Rh1 Sb3 Zr5 (#193) by DFT-r2SCAN => net magnetic moment μ 0.00 μB per atom
LaAuSn (F-43m) by r²SCAN+rVV10 => D_calc 9.06 g/cm^3, energy relative to the most stable decomposition products 18 meV per atom, cohesive energy 4.78 eV per atom